First-principles data

gas-phase reaction Si(CH3)3(N(C(CH3)(NCH(CH3)2))(CH(CH3)2)) → Si(CH3)3(N(C(CH3)(N))(CH(CH3)2)) + CH3CHCH3 | r²SCAN+rVV10//PBE0-D3(BJ) (remark: not checked against measurements) | reaction enthalpy at 298 K: 280.1 kJ/mol
gas-phase reaction ZnF2 + NH3 → ZnF(NH2) + HF | ωB97M-V//PBE0-D3(BJ) (remark: not checked against measurements) | reaction enthalpy at 298 K: 38.5 kJ/mol | Gibbs energy of reaction at 298 K and 1 bar: 35 kJ/mol | Gibbs energy of reaction at 500 K and 1 bar: 32 kJ/mol | Gibbs energy of reaction at 700 K and 1 bar: 29 kJ/mol